{"formula": "reaction Ru(EtCp)* + O* → Ru* + cyclo[C(CH2CH3)(O)CHCHCHCH]* on Ru(0001)", "xc": "RPBE//rev-vdW-DF2", "remark": "this method puts whole depositions too far uphill", "reaction energy relative to isolated adsorbed species, without coadsorbate interactions [eV]": 2.01}